Simulation summary

- NMe3 adsorbed on amorphous Si3N4 with 4.3 NH2 and 4.3 NH per nm², associative (non-dissociative) adsorption at 0.86 nm⁻²: ωB97M-V//r2SCAN+rVV10 (remark: not checked against measurements; one small patch, and a learned potential made the glass; the surface is metastable, as it has a lower form) adsorption energy (negative if bound) -0.62 eV
- SiH4 on Mo(110) with one threefold-hollow O per two surface Mo atoms in a (2×1) arrangement, associative (non-dissociative) adsorption at 0.89 nm⁻²: rev-vdW-DF2 (remark: not checked against measurements; at best metastable, as a reacted form is lower in r2SCAN+rVV10) adsorption energy (negative if bound) -0.38 eV
- HfCp(NMe2)3 adsorbed on amorphous SiO2 with 4.1 OH per nm², associative (non-dissociative) adsorption at 0.69 nm⁻²: RPBE-D3//r2SCAN+rVV10 (remark: the same calculation in r2SCAN+rVV10 missed its lab check; one small patch, and a learned potential made the glass; the surface is metastable, as it has a lower form; at best metastable, as a reacted form is lower in r2SCAN+rVV10) adsorption energy (negative if bound) -1.27 eV
- Ti(OMe)4 adsorbed on hydroxylated anatase TiO2(001), with 4.7 terminal OH per nm², coverage 0.78 per nm², intact: ωB97M-V//r2SCAN+rVV10 (remark: not checked against measurements; the real surface's reconstruction is left out; counts from the monomer, though the vapour can be largely dimers) adsorption energy (negative if bound) -2.37 eV
- Mo(CO)6(ads) on bare cubic-phase TaN(100), distorted, associative (non-dissociative) adsorption at 0.65 nm⁻²: rev-vdW-DF2 (remark: the same calculation in r2SCAN+rVV10 missed its lab check; the thin slab distorts; the surface is metastable, as it has a lower form) adsorption energy (negative if bound) -2.85 eV
- HCl adsorbed on hydroxylated α-Al2O3(0001), with 5.1 terminal OH and 5.1 bridging OH per nm², associative (non-dissociative) adsorption at 0.73 nm⁻²: rev-vdW-DF2//r2SCAN+rVV10 (remark: not checked against measurements; at best metastable, as a reacted form is lower in r2SCAN+rVV10) adsorption energy (negative if bound) -0.18 eV
- HF on unpassivated Si(111) (2×2) with adatoms and rest atoms, associative (non-dissociative) adsorption at 0.65 nm⁻²: RPA+rSE@PBEsol//r2SCAN+rVV10 (remark: not checked against measurements; at best metastable, as a reacted form is lower in r2SCAN+rVV10) adsorption energy (negative if bound) -0.36 eV
- CH2C(OH)CHCO adsorbed on the Ni (111) facet: r2SCAN+rVV10//rev-vdW-DF2 (remark: the same calculation in rev-vdW-DF2 missed its lab check) adsorption energy (negative if bound) -2.78 eV, formation energy (against CH4(g), H2O(g) and H2(g)) 5.04 eV
- O3 adsorbed on Ru(0001) precovered with 1 ML H in fcc hollows, associative (non-dissociative) adsorption at 0.99 nm⁻²: r2SCAN+rVV10 (remark: not checked against measurements; at best metastable, as a reacted form is lower in r2SCAN+rVV10; a bond of the surface opens) adsorption energy (negative if bound) -1.65 eV
- adsorbed MoO2Cl2 on a hydroxylated monoclinic HfO2(-111) slab with 2.3 terminal OH, 2.3 bridging OH and 2.3 H2O per square nanometre, associative (non-dissociative) adsorption at 0.76 nm⁻²: rev-vdW-DF2//r2SCAN+rVV10 (remark: not checked against measurements; a bond of the surface opens) adsorption energy (negative if bound) -1.79 eV
- atomic Cl adsorbed on Si0.5Ge0.5(100)-(2×1), with one H on each dimer atom, 0.82/nm² coverage: HSE06-D3//r2SCAN+rVV10 (remark: not checked against measurements; one random arrangement of the alloy; a bond of the surface opens) adsorption energy (negative if bound) -2.24 eV, adsorption energy (against half a free Cl2 molecule) -0.92 eV